| Compound | Case | Method | Remark | Mean H-F ICOHP (added H bonded to 1 F) [eV] | Mean H-F bond order ICOBI (added H bonded to 1 F) |
|---|---|---|---|---|---|
| fluorinated rutile GeO2(110) surface (5.6 terminal and 5.6 bridging F per nm²) after adsorption of 1.9 HF per nm² | 1.07 nm² cell | r2SCAN+rVV10 | from a provisional projection; sensitive to the slab's thickness | -9.32 | 0.67 |